Calculated properties

Mg2CoWO6 (R3) by r²SCAN+U → volume per atom 11 Å3/atom
Ca2CoWO6 (R3) by r²SCAN+U → largest sphere-integrated spin magnetic moment 2.60 Bohr magnetons
LaCo5 (Imma) by r²SCAN+SOC → MAE/V 1.40 MJ/m³, MCA energy 0.15 meV per magnetic atom, magnetocrystalline anisotropy field μ₀H_A 3.4 T, magnetic hardness parameter √(K/(μ₀M_s²)) 1.30, upper limit of the energy product 208 kJ/m³, total spin magnetisation (μ₀M_spin) 1.02 T; vs expt.: LaCo5 (CaCu5 type, P6/mmm): saturation magnetisation 0.909 T; LaCo5 (P6/mmm): magnetic anisotropy constant 6.3 MJ/m³ (298 K)
C15H18Cl2O (C2) by r²SCAN+rVV10 shifted to the HSE06 gap → lowest photon energy with direct absorption coefficient α_dir ≥ 1 μm⁻¹ 5.23 eV, calculated excess of the optical onset over the energy gap 0.04 eV, lowest photon energy with direct absorption coefficient α_dir ≥ 10 μm⁻¹ 5.40 eV, direct-transition absorption coefficient α(589 nm) 0.00 per μm, theoretical maximum power conversion efficiency of a 0.5 μm thick solar cell from direct absorption 0.0 %
Hf2MnCo2 (Immm) by DFT (r2SCAN) → average net Bader charge per Hf atom 1.40 e, average net Bader charge per Mn atom 0.00 e, average net Bader charge per Co atom -1.40 e
YPd2Sb2 (P4/nmm) by DFT (r2SCAN) → reflectivity for light of wavelength 450 nm 46 %, reflectivity for light of wavelength 550 nm 53 %, reflectivity for light of wavelength 633 nm 55 %, reflectivity for light of wavelength 650 nm 55 %
Ni2IrSn4 (C2/m) by DFT (r2SCAN) → density of states at the Fermi level 0.46 per eV per atom
Cs2Mg3SnAs4 (Cm) by hybrid DFT (HSE06) → calculated band gap 0.3 eV